DFT results

| Crystal | Case | Functional | Remark | E(+2/+1) − E_V, with E_V of amorphous InGa3Zn2O8 [eV] |
|---|---|---|---|---|
| V_O near the a-Al2O3/a-InGa3Zn2O8 interface | 1.6 Å from interface 2 in a-InGa3Zn2O8, coordinated by 1 Ga and 2 Zn | TASK | one site in one model; one charge is only metastable; the glass itself may hold the carrier; includes a wider rearrangement of the stack; a lower structure may be missing; the same calculation in HSE06 missed its lab check | 3.70 |
| V_O near the a-HfO2/a-InGa3Zn2O8 interface | 1.4 angstroms inside the InGa3Zn2O8 (amorphous) from interface 1 | HSE06 hybrid DFT | one site in one model; one charge is only metastable; includes a wider rearrangement of the stack; a lower structure may be missing; this method missed its lab check | 4.22 |